Calculated properties

r2SCAN meta-GGA predicts that tetragonal copper zinc lead selenide Cu2ZnPbSe4 (space group No. 82) (at 6 GPa) has a computed band gap of 0.00 eV. r²SCAN-L predicts that monoclinic Ag2ZnSiS2TeSe (space group No. 8) has an energy of formation of -0.40 eV per atom. rVV10 gives trigonal hafnium zirconium lead selenide Hf2ZrPbSe8 (space group No. 156) (remark: without LO-TO splitting) a top optical phonon of 236 cm⁻¹. r2SCAN meta-GGA gives 2H-ScCuO2 (space group P63/mmc) a lowest optical phonon at the zone centre (negative if imaginary) of 48.86 cm⁻¹. HSE06 hybrid DFT predicts that tetragonal KGaGeSe4 (space group No. 82) has an energy of formation of -0.74 eV per atom. GGA-PBEsol predicts that tetragonal intermetallic SrPtZnAl2 (space group No. 107) has an elastic constant C33 of 116.8 GPa, an elastic constant C44 of 42.77 GPa, a Poisson's ratio (Hill average) of 0.316, a longitudinal speed of sound in a polycrystal of 4.199 km/s, a transverse speed of sound in a polycrystal of 2.180 km/s and an elastic Debye temperature of 268.1 K. r²SCAN+D3(BJ) gives rhombohedral LuAgSSe (space group No. 166) a computed band gap of 1.85 eV. HSE06 hybrid DFT gives white tin (elemental tin) (+1% uniaxial strain along [001], other dimensions held) a lowest optical phonon at the zone centre (negative if imaginary) of 48.06 cm⁻¹. DFT-LDA gives MgLaCuP2 (space group P3m1) a computed smallest direct gap of 1.109 eV. HSE06 hybrid DFT gives tetragonal magnesium hafnium antimonide MgHfSb (space group No. 129) a lowest optical phonon at the zone centre (negative if imaginary) of 96.39 cm⁻¹. HSE06 hybrid DFT gives orthorhombic calcium silver phosphide CaAg4P2 (space group No. 65) (at 10 GPa) (remark: without LO-TO splitting) a top optical phonon of 494 cm⁻¹. vdW-DF2 predicts that rhombohedral Sn3S5Se (space group No. 146) has a mean electron mass of 0.13 electron masses.